{"formula": "TlScAg₂S₄", "sg": "I4̄", "xc": "PBEsol", "mean electron mass [electron masses]": 0.31}
{"formula": "cubic perovskite lithium tantalate", "xc": "LDA", "remark": "doubtful", "mean electron mass [electron masses]": 0.38}
{"formula": "InKS₂", "sg": "C2", "xc": "mBEEF", "mean electron mass [electron masses]": 0.41}
{"formula": "C₁₈H₁₀Cl₂O₂S₂", "sg": "P2₁/c", "xc": "LDA", "mean electron mass [electron masses]": 0.84}
{"formula": "YbAsO4", "sg": "I41/amd", "xc": "PBEsol", "mean electron mass [electron masses]": 0.41}
{"formula": "ordered GeSe₀.₂₅Te₀.₇₅", "sg": "Pm", "xc": "PBEsol", "remark": "doubtful: the gap is so narrow that the bands may be inverted", "mean electron mass [electron masses]": 0.22}
{"formula": "ordered Mg₀.₅Zn₀.₅O", "sg": "I4̄2d", "case": "+1.5% biaxial strain in the (001) plane, other dimensions held", "xc": "PBEsol", "mean electron mass [electron masses]": 0.26}
{"formula": "Pb3MgS4", "sg": "P4/mmm", "case": "+1% biaxial strain in the (001) plane", "xc": "optB86b-vdW", "mean electron mass [electron masses]": 0.16}